DFT (LDA) run on SrBiS2F, sheet finished: electron band mass = 0.09 m_0
DFT-PBEsol run on LiAlF4 (space group Cmmm) finished: electron band mass = 0.61 m_0
revTPSS run on HfSiC2 (space group P3m1) (remark: doubtful) finished: electron band mass = 0.63 m_0
DFT-PBE run on BaSr2PAs (space group P4mm) finished: electron band mass = 0.28 m_0
r2SCAN+rVV10 run on hexagonal InGaO3 (space group P63/mmc), +3% strain along [0001], no Poisson relaxation finished: electron band mass = 0.20 m_0
vdW-DF-cx run on Pb2ZrSnO6 (space group I4mm) finished: electron band mass = 0.32 m_0
DFT (r2SCAN) run on LaScB2S6 (space group R-3), lattice parameters set to LuScB2S6 values finished: electron band mass = 0.84 m_0
DFT-PBEsol run on Ga4Cl7 (space group R-3m) finished: electron band mass = 0.66 m_0
DFT-PBEsol run on Ga5P2As2Sb (space group Cm) finished: electron band mass = 0.05 m_0
PW91 run on Na2Li3F5 (space group I4/mmm) finished: electron band mass = 0.80 m_0
DFT (r2SCAN) run on BaTi2O5 (space group C2/m), (001) biaxial strain, ε∥ = +3%, ε⊥ = 0 finished: electron band mass = 1.00 m_0
DFT-PBE run on CaBi2SnO6 (space group R-3) finished: electron band mass = 0.57 m_0